| Formula | Space group | Method | Result | experiment |
|---|---|---|---|---|
| Ti3N2 | Fddd, orthorhombic | r²SCAN | density 5.06 g/cm³; energy above competing phases 3 meV/atom; cohesive energy 6.40 eV/atom; states at Fermi level 0.49 per eV per atom | - |
| Bi5Te6 | Cm, monoclinic | r²SCAN+rVV10 | density 6.79 g/cm³; energy above competing phases 83 meV/atom; cohesive energy 2.69 eV/atom | - |
| Ca2CrTc2O12 | P21, monoclinic | r²SCAN | density 3.03 g/cm³; energy above competing phases 27 meV/atom; cohesive energy 5.31 eV/atom | - |
| NaLiMg4Ga2Te8 | P-42m, tetragonal | r²SCAN+rVV10 | density 4.09 g/cm³; energy above competing phases 26 meV/atom; cohesive energy 3.10 eV/atom | - |
| AgHg2CdInTeS4 | C2221, orthorhombic | r²SCAN+rVV10 | density 6.20 g/cm³; cohesive energy 2.77 eV/atom | - |
| Hg2In8SnSe3S13 | R3m, rhombohedral | r²SCAN | density 5.34 g/cm³; energy above competing phases 15 meV/atom; cohesive energy 3.22 eV/atom | - |
| ScTa2WC4 | P4/mmm | r²SCAN | density 12.01 g/cm³; energy above competing phases 116 meV/atom; states at Fermi level 0.30 per eV per atom | - |
| ScZr2Cu2 | I4/mmm, tetragonal | GGA-PBEsol | density 6.61 g/cm³; energy above competing phases 21 meV/atom; states at Fermi level 1.19 per eV per atom | - |
| RbK3Te4 | Pmm2, orthorhombic | r²SCAN+rVV10 | density 3.33 g/cm³; energy above competing phases 64 meV/atom; cohesive energy 2.66 eV/atom | - |
| Y4RhSe3 | I4/mmm, tetragonal | r²SCAN | density 5.93 g/cm³; energy above competing phases 80 meV/atom; cohesive energy 5.36 eV/atom; states at Fermi level 0.83 per eV per atom | - |
| TlTbS2 | P63/mmc, hexagonal | r²SCAN+rVV10 | density 6.86 g/cm³ | - |
| As2Te3 | P21/c, monoclinic | r²SCAN+D4 | density 5.64 g/cm³; energy above competing phases 20 meV/atom | density 6.1 g/cm³ |
| SmRh2Ge2 | P4/nmm, tetragonal | r²SCAN | density 9.33 g/cm³; energy above competing phases 36 meV/atom; states at Fermi level 0.55 per eV per atom | - |
| wurtzite-derived BeSiN2 | - | r²SCAN | density 3.24 g/cm³; energy above competing phases -143 meV/atom; cohesive energy 5.91 eV/atom | density 3.24 g/cm³ (298 K, X-ray) |
| LaWO4 | Cmc21, orthorhombic | r²SCAN | density 7.89 g/cm³; energy above competing phases 48 meV/atom; cohesive energy 6.84 eV/atom; states at Fermi level 0.22 per eV per atom | - |
| Y3O4F | R-3m, rhombohedral | r²SCAN | density 5.44 g/cm³; energy above competing phases 42 meV/atom; cohesive energy 7.03 eV/atom | - |
| PrPdGa2 | Cmcm, orthorhombic | r²SCAN | density 8.14 g/cm³; energy above competing phases 45 meV/atom; states at Fermi level 0.55 per eV per atom | - |
| Mn5Ga2B2 | Cmce, orthorhombic | r²SCAN | density 7.00 g/cm³; energy above competing phases 91 meV/atom; cohesive energy 4.03 eV/atom; states at Fermi level 0.32 per eV per atom | - |
| Hf2Zr5InC6Bi | P3m1, trigonal | r²SCAN | density 8.73 g/cm³; cohesive energy 6.98 eV/atom; states at Fermi level 0.284 per eV per atom | - |
| Pt2FeAl | I4/mmm, tetragonal | r²SCAN | density 13.95 g/cm³; energy above competing phases 38 meV/atom; cohesive energy 5.58 eV/atom; states at Fermi level 0.31 per eV per atom | - |
| KNa11Rh6F36 | P321, trigonal | r²SCAN | density 3.62 g/cm³; energy above competing phases 26 meV/atom; cohesive energy 3.78 eV/atom | - |
| BaIrTe2 | P4/nmm | GGA-PBEsol | density 8.35 g/cm³; energy above competing phases 191 meV/atom; states at Fermi level 0.43 per eV per atom | - |
| LaNbO4 | I41/amd, tetragonal | r²SCAN | density 4.96 g/cm³; cohesive energy 6.97 eV/atom | LaNbO4 (monoclinic, C2/c): density 5.906 g/cm³ (powder, X-ray density, XRD unit cell) |
| LiHoSn2Te4 | Cmmm | r²SCAN | density 6.18 g/cm³; energy above competing phases 13 meV/atom | - |
| LuCuSe2 | P3m1, trigonal | r²SCAN | density 7.38 g/cm³; energy above competing phases 16 meV/atom; cohesive energy 4.67 eV/atom | LuCuSe2 (trigonal, P-3): density 7.35 g/cm³ (X-ray) |
| NbB3O6 | Pm, monoclinic | r²SCAN | density 2.90 g/cm³; energy above competing phases 138 meV/atom; cohesive energy 6.64 eV/atom | - |
| InVO2 | C2/m, monoclinic | r²SCAN | density 6.32 g/cm³; energy above competing phases 49 meV/atom; cohesive energy 5.18 eV/atom; states at Fermi level 0.32 per eV per atom | - |
| AgRh2F7 | Imma | r²SCAN | density 5.03 g/cm³; energy above competing phases 63 meV/atom; cohesive energy 3.62 eV/atom | - |
| A-site-ordered perovskite CaCu3V4O12 | - | r²SCAN | density 5.43 g/cm³; energy above competing phases 28 meV/atom; cohesive energy 5.53 eV/atom; states at Fermi level 0.30 per eV per atom | - |
| Cs4Zr5O12 | P-3m1, trigonal | r²SCAN+rVV10 | density 5.74 g/cm³; energy above competing phases 45 meV/atom; cohesive energy 6.35 eV/atom | - |
| ZnBeI4 | Pnma | r²SCAN+rVV10 | density 4.69 g/cm³; energy above competing phases 28 meV/atom; cohesive energy 2.53 eV/atom | - |
| PdTe2 | Pnnm, orthorhombic | r²SCAN | density 7.72 g/cm³; energy above competing phases 53 meV/atom; cohesive energy 3.16 eV/atom; states at Fermi level 0.50 per eV per atom | PdTe2 (CdI2 type, P-3m1): density 8.29 g/cm³ (polycrystal) |